First-principles data

According to transition-state theory on r2SCAN+rVV10, the reaction [C4H10O3P]* + MoO2Cl2 → Cl* + [C4H10O3P]MoO2Cl* at a full inhibitor layer of butylphosphonic acid (bound by BuPO3H2 → PC4H10O3* + ½ H2; 5.4 per nm²) on clean Cu(111) surface (supercell area 1.48 nm², p_gas = 10 Pa) (remark: not checked against measurements; a higher saddle may lie on the way; from a constrained structure, not a true saddle; the top is only an upper limit; the top may be a constrained point on the way into the layer; with estimated vibrations) has a log10 of the first-order pre-exponential factor for reaction of the adsorbed species in s⁻¹ at 400 °C of 12.2.
According to transition-state theory on r2SCAN+rVV10, the reaction MoCl5 → MoCl4* + Cl* (opening one of the surface's Si-O bonds) on (101) face of α-cristobalite (SiO2) bearing 4.9 OCH3 groups per square nanometer (supercell area 1.63 nm², p_gas = 10 Pa) (remark: this method missed its lab check on sticking probabilities; a lower path may exist; with estimated vibrations) has a log10 of the first-order pre-exponential factor for reaction of the adsorbed species in s⁻¹ at 250 °C of 11.5 and a common logarithm of the forward reaction rate coefficient (per second, from the adsorbed state) at 250 °C of -16.9.
At the transition-state theory on r2SCAN+rVV10 level, the reaction MoO2Cl2 → MoO2Cl* + Cl* at a full inhibitor layer of aniline (bound by aniline → C6H6N* + ½ H2; 3.3 per nm²) on bare Ru(10-10) (0.92 nm² cell, gas at 10 Pa) (remark: not checked against measurements; an unconfirmed saddle; r2SCAN+rVV10's magnetism here may be an artefact; the inhibitors move aside, over an unknown barrier; with estimated vibrations) shows a log10 of the first-order pre-exponential factor for reaction of the adsorbed species in s⁻¹ at 400 °C of 13.2 and a common logarithm of the forward reaction rate coefficient (per second, from the adsorbed state) at 400 °C of 6.2.
According to transition-state theory on r2SCAN+rVV10, the reaction HfCp(OMe)3 → Hf(C5H5)(OMe)2* + OMe* (HfCp(OMe)3 = (cyclopentadienyl)trimethoxohafnium) on clean C54-TiSi2(001) (supercell area 1.57 nm², p_gas = 10 Pa) (remark: this method missed its lab check on sticking probabilities; other bonds change too; the slab has a lower form) has a log10 of the first-order pre-exponential factor for reaction of the adsorbed species in s⁻¹ at 250 °C of 12.5 and a common logarithm of the forward reaction rate coefficient (per second, from the adsorbed state) at 250 °C of 7.7.
At the transition-state theory on r2SCAN+rVV10 level, the reaction HfCp(NMe2)3 → Hf(C5H5)(NMe2)2* + NMe2* (HfCp(NMe2)3 = (cyclopentadienyl)tris(dimethylamido)hafnium) on monoclinic HfO2(-111) hydroxylated to 2.3 OH/nm² at terminal sites and 2.3 OH/nm² at bridging sites (supercell area 1.31 nm², p_gas = 10 Pa) (remark: this method missed its lab check on sticking probabilities; with estimated vibrations) shows a log10 of the first-order pre-exponential factor for reaction of the adsorbed species in s⁻¹ at 250 °C of 13.2 and a common logarithm of the forward reaction rate coefficient (per second, from the adsorbed state) at 250 °C of 8.7.
At the transition-state theory on r2SCAN+rVV10 level, the reaction SiH2I2 → SiH2I* + I* at a full inhibitor layer of butanethiol (bound by BuSH → C4H9S* + ½ H2; 6.1 per nm²) on bare W(110) (1.48 nm² cell, gas at 10 Pa) (remark: not checked against measurements; a higher saddle may lie on the way; from a constrained structure, not a true saddle; the inhibitors move aside, over an unknown barrier; the top may be a constrained point on the way into the layer; with estimated vibrations) shows a log10 of the first-order pre-exponential factor for reaction of the adsorbed species in s⁻¹ at 400 °C of 12.9.
At the transition-state theory on r2SCAN+rVV10 level, the reaction CoCp2 → C10H9Co* + H* (by C-H scission, with the H going to the surface's N; CoCp2 = bis(cyclopentadienyl)cobalt) on TiN(100) (clean surface) (supercell area 1.16 nm², p_gas = 10 Pa) (remark: this method missed its lab check on sticking probabilities; with estimated vibrations) shows a log10 of the first-order pre-exponential factor for reaction of the adsorbed species in s⁻¹ at 250 °C of 12.7 and a common logarithm of the forward reaction rate coefficient (per second, from the adsorbed state) at 250 °C of 1.5.
At the transition-state theory on r2SCAN+rVV10 level, the reaction Si-H* + Ru(dmpd)2 → Si-Ru(dmpd)* + Hdmpd (with further changes of bonds; Ru(dmpd)2 = bis(2,4-dimethylpentadienyl)ruthenium) on Si(100)-(2×1), with one H on each dimer atom (1.18 nm² cell, gas at 10 Pa) (remark: this method missed its lab check on sticking probabilities; a lower path may exist; crowded by its periodic images; the saddle may be that of another motion) shows a log10 of the first-order pre-exponential factor for reaction of the adsorbed species in s⁻¹ at 250 °C of 13.2, a common logarithm of the forward reaction rate coefficient (per second, from the adsorbed state) at 250 °C of 1.0, a log10 of the rate constant of the reverse reaction in s⁻¹ at 250 °C of 2.1 and a log10 of the reaction probability at 250 °C of -11.9.
According to transition-state theory on r2SCAN+rVV10, the reaction Hf(NMe2)4 → Hf(NMe2)3* + NMe2* (Hf(NMe2)4 = tetrakis(dimethylamido)hafnium) on bare cubic TaN(100), distorted (1.54 nm² cell, gas at 10 Pa) (remark: this method missed its lab check on sticking probabilities; a structure isn't fully relaxed; includes a rearrangement of the surface; the ideal slab's distortion is peculiar to this cell; with estimated vibrations) has a log10 of the first-order pre-exponential factor for reaction of the adsorbed species in s⁻¹ at 250 °C of 13.1 and a common logarithm of the forward reaction rate coefficient (per second, from the adsorbed state) at 250 °C of 3.4.
At the transition-state theory on r2SCAN+rVV10 level, the reaction MoO2Cl2 → MoO2Cl2* (between the inhibitors) at a full inhibitor layer of butanethiol (bound by BuSH → C4H9S* + ½ H2; 5.9 per nm²) on clean Mo(110) surface (supercell area 1.54 nm², p_gas = 10 Pa) (remark: not checked against measurements; from a constrained structure, not a true saddle; the adsorbed precursor is ionized, so this holds only at about one per cell; the inhibitors move aside, over an unknown barrier; the top may be a constrained point on the way into the layer; with estimated vibrations) shows a log10 of the first-order pre-exponential factor for reaction of the adsorbed species in s⁻¹ at 400 °C of 12.2.
According to transition-state theory on r2SCAN+rVV10, the reaction O-H* + Ru(EtCp)2 → O-Ru(EtCp)* + EtCpH (Ru(EtCp)2 = bis(ethylcyclopentadienyl)ruthenium) at a full inhibitor layer of (dimethylamino)trimethylsilane (bound by SiMe3(NMe2) + H* → SiC3H9* + C2H7N; 2.5 per nm²) on amorphous Si2N2O with surface coverages of 1.7 nm⁻² for NH2, 3.4 nm⁻² for OH and 3.4 nm⁻² for NH (supercell area 1.18 nm², p_gas = 10 Pa) (remark: not checked against measurements; from a constrained structure, not a true saddle; its edge-sharing tetrahedra may be unusually reactive; one patch of a glass that a learned potential made; the slab has a lower form; with estimated vibrations) has a log10 of the first-order pre-exponential factor for reaction of the adsorbed species in s⁻¹ at 250 °C of 12.8 and a common logarithm of the forward reaction rate coefficient (per second, from the adsorbed state) at 250 °C of -33.2.
At the transition-state theory on r2SCAN+rVV10 level, the reaction Ru(EtCp)2 → Ru(EtCp)* + EtCp* (Ru(EtCp)2 = bis(ethylcyclopentadienyl)ruthenium) at a full inhibitor layer of butylphosphonic acid (bound by BuPO3H2 → PC4H10O3* + ½ H2; 5.4 per nm²), less one molecule per cell, on clean Co(0001) surface (supercell area 1.47 nm², p_gas = 10 Pa) (remark: not checked against measurements; a surface atom is drawn up, over an unknown barrier; from a constrained structure, not a true saddle; with estimated vibrations) shows a log10 of the first-order pre-exponential factor for reaction of the adsorbed species in s⁻¹ at 250 °C of 13.1 and a common logarithm of the forward reaction rate coefficient (per second, from the adsorbed state) at 250 °C of -39.7.